AlIr$_{3}$NbPd (C2/m) / r²SCAN / K$_{0}$ 263 GPa
Al$_{3}$CuTi$_{2}$ (R$\bar{3}$m) / r²SCAN / K$_{0}$ 127 GPa
B$_{4}$CrY (Pbam) / r2SCAN+rVV10 / K$_{0}$ 206 GPa
NbTcTe (F$\bar{4}$3m) / r²SCAN / K$_{0}$ 174 GPa
B$_{14}$Hf$_{2}$In$_{11}$O$_{42}$Tl (R$\bar{3}$) / r²SCAN / K$_{0}$ 140 GPa
C$_{4}$Hf$_{3}$Sc (Pm$\bar{3}$m) / r²SCAN / K$_{0}$ 224 GPa
Ge$_{7}$Ir$_{8}$SiSr$_{3}$ (P4mm) / r²SCAN / K$_{0}$ 102 GPa
AsFGeS$_{3}$ (C2/m) / r2SCAN+rVV10 / K$_{0}$ 19 GPa
InN$_{3}$Zr$_{2}$ (R$\bar{3}$m) / r²SCAN / K$_{0}$ 159 GPa
CoHfPt$_{6}$ (Fm$\bar{3}$m) / r²SCAN / K$_{0}$ 243 GPa
B$_{2}$CoMn (Amm2) / r²SCAN / K$_{0}$ 234 GPa
HfTa2C3 (P-3m1) / r²SCAN / K$_{0}$ 308 GPa
AlTe$_{3}$Y (Cmc2$_{1}$) / r2SCAN+rVV10 / K$_{0}$ 26 GPa
Ruddlesden–Popper gadolinium titanium oxysulfide / r²SCAN / K$_{0}$ 139 GPa
Sn$_{2}$O(SO$_{4}$) (tin(II) oxysulfate) (P$\bar{4}$2$_{1}$c) / r²SCAN / K$_{0}$ 23 GPa
Al$_{2}$B$_{9}$La$_{2}$ (I4/mmm) / r²SCAN / K$_{0}$ 141 GPa
YCuMg3S5 (C2/m) / r²SCAN / K$_{0}$ 79 GPa
BiO$_{7}$SbSe (P$\bar{3}$) / r2SCAN+rVV10 / K$_{0}$ 57 GPa
AsCs$_{8}$Mo$_{3}$O$_{16}$ (P$\bar{1}$) / r2SCAN+U / K$_{0}$ 20 GPa
AlBeGaLi$_{2}$S$_{5}$ (C2) / r2SCAN+rVV10 / K$_{0}$ 59 GPa
Al$_{10}$O$_{19}$Si$_{2}$ (Pm) / r²SCAN / K$_{0}$ 125 GPa [lab value: Al5SiO9.5 (alloy, mullite, Pbam): bulk modulus 169.4 GPa (single crystal, 298 K, derived from single-crystal elastic constants, Brillouin spectroscopy)]
GeLiNa (R$\bar{3}$m) / r2SCAN+rVV10 / K$_{0}$ 26 GPa
B2 CaPd / r²SCAN / K$_{0}$ 61 GPa
SrNb3O6 (P63/mcm) / r²SCAN / K$_{0}$ 132 GPa
Ca$_{3}$Co$_{8}$GaGe$_{7}$KSr (I4mm) / r2SCAN+rVV10 / K$_{0}$ 40 GPa
BaSb$_{4}$Ti$_{3}$ (Fmmm) / r2SCAN+rVV10 / K$_{0}$ 58 GPa
AlGa$_{2}$Pt$_{2}$ (P3m1) / r2SCAN+rVV10 / K$_{0}$ 170 GPa
CdGeIn$_{10}$Se$_{6}$Te$_{12}$ (P1) / r2SCAN+rVV10 / K$_{0}$ 24 GPa
Cu$_{6}$P$_{2}$S$_{3}$Se$_{5}$ (Pm) / r²SCAN / K$_{0}$ 77 GPa
O$_{13}$Sn$_{3}$Ta$_{2}$Zn$_{2}$ (P$\bar{1}$) / r²SCAN / K$_{0}$ 186 GPa
BaSc6Te8 (P2/m) / GGA-PBEsol / K$_{0}$ 45 GPa
W5TcAs12 (P-1) / r²SCAN / K$_{0}$ 156 GPa